Computed values

## ilmenite-type ZnSnO3 [#148], interstitial Zn
r2SCAN with HSE06 band edges results
remark: further charges may be stable
(2+/+) double donor level above the valence band: 3.29 eV
(2+/+) double donor level below the conduction band: 0.07 eV
(+/0) donor level above the valence band: 3.34 eV
(+/0) donor level below the conduction band: 0.02 eV

## MgZnS2 [P-4m2], S on Zn's site
r2SCAN with HSE06 band edges results
(2+/+) double donor level above the valence band: 0.40 eV
(2+/+) double donor level below the conduction band: 3.41 eV
(+/0) donor level above the valence band: 0.90 eV
(+/0) donor level below the conduction band: 2.91 eV
(0/−) acceptor level above the valence band: 2.19 eV
(0/−) acceptor level below the conduction band: 1.62 eV

## ferroelectric orthorhombic HfO2, Si-Si pair (Si_{Hf}–Si_{Hf})
PBE0 results
(+/0) donor level above the valence band: 1.48 eV
(0/2−) transition level above the valence band: 4.93 eV

## Ba2Ge2Te5 [Pna21], I on Te's site, site 4a at 0.08 0.7 0.55
DD-RSH-CAM results
remark: further charges may be stable
(+/−) transition level above the valence band: 1.24 eV
(+/−) transition level below the conduction band: 0.25 eV

## stannite Cu2CdGeSe4 [#121], Co-on-Cu substitution
r2SCAN with HSE06 band edges results
remark: further charges may be stable
(+/0) donor level above the valence band: 0.79 eV
(+/0) donor level below the conduction band: 0.06 eV

## W2MoSe6 [#187], Se-on-Mo antisite defect
DD-RSH-CAM results
(+/0) donor level above the valence band: 0.29 eV
(+/0) donor level below the conduction band: 1.26 eV
(0/−) acceptor level above the valence band: 0.77 eV
(0/−) acceptor level below the conduction band: 0.78 eV

## zinc blende ZnS [#216], H-vacancy pair (H_{i}–V_{S})
HSE06 results
(3+/+) transition level above the valence band: 0.24 eV
(3+/+) transition level below the conduction band: 3.13 eV
(+/−) transition level above the valence band: 2.54 eV
(+/−) transition level below the conduction band: 0.84 eV

## Ag2CdSiTe2Se2 [C2], F on Se's site
r2SCAN+rVV10 with HSE06 band edges results
remark: further charges may be stable
(+/−) transition level above the valence band: 1.23 eV
(+/−) transition level below the conduction band: 0.10 eV